[r²SCAN] orthorhombic Ni1 Si1 (Pnma), As_Si defect, structure type: MnP, supercell size: 96 sites (remark: not checked against measurements): energy by which this site is favored over As on the Ni site, Si-rich conditions = 2.45 eV, energy by which this site is favored over interstitial As, Si-rich conditions = 3.16 eV